First-principles data

Calculations on Na5LiB2P4 in P21 with HSE06 yield a calculated lowest direct bandgap of 2.65 eV.